[r2SCAN with half a core hole] a-InGaZnO4 (low density, 4.75 g/cc), O atom (neighbours Zn at 2.08 Å (which has 4 O), In at 2.18 Å (6 O), In at 2.19 Å (5 O), In at 2.27 Å (5 O)), defect-free, melt-quenched sample 3, broadened by 1 eV, energy scale aligned to the experimental peak of ZnO (remark: not checked against measurements; a learned potential made the glass): O K-edge absorption intensity at the top of peak 1 of 3 (as a cross section) = 1.25 Mb, O K-edge absorption cross section at the 2nd of 3 peaks = 0.86 Mb, absolute height of the 3rd of 3 oxygen K-edge absorption peaks = 0.89 Mb